compound  system  method  remark  migration barrier along the easiest direction, referenced to bulk [eV]  migration barrier in the easiest direction minus the bulk's, plus the segregation energy [eV]
diffusion of the B interstitial or interstitialcy along the Σ3 (112)[1-10] symmetric tilt grain boundary in diamond-cubic Si  charge state 0  PBEsol  not checked against measurements; a filled level lies in the conduction band, so the defect's own charge may not be the cell's  0.47  -0.29
diffusion of the Si self-interstitial along the coincidence interface of B20 CoSi(001) with Ti(0001)  6:15 lattice match, 0° rotation, strains of 3.4% and -0.5% in Ti  PBEsol  the same calculation in r2SCAN missed its lab check; an idealized interface; metastable, as the host can rebuild around the defect; not relaxed in its magnetic state; may depend on the cell's width; the defect's lowest form includes an antisite, and might come apart; the interface was relaxed in a higher electronic state  1.50  -4.45
diffusion of the pair of substitutional Ti and a vacancy on Al sites along the Σ5 (310)[001] symmetric tilt grain boundary in L12 Al3Sc  -  RPBE  not checked against measurements; not relaxed in its magnetic state  0.67  -1.46